Calculated properties

Al3PAs2 (space group Imm2, orthorhombic), (010) facet, 17.9 Å slab; PBE0@PBE; calculated lowest direct band-gap energy E_dir: 2.854 eV
Hf2PtS3Se3 (space group Cm, monoclinic), free-standing 2D crystal, 1-layer-thick film; HSE06+D3; calculated lowest direct band-gap energy E_dir: 1.667 eV
KNa2Sb (space group Fm-3m, cubic), (110) facet, 5.4 Å slab; HISS; calculated lowest direct band-gap energy E_dir: 0.907 eV; vs lab value: KNa2Sb (cubic, Fm-3m): band gap 1.0 eV (p-type photocathode)
CuBiSF2 (space group Cmcm, orthorhombic), (110) facet, 3.7 Å slab; PBEsol; calculated lowest direct band-gap energy E_dir: 2.081 eV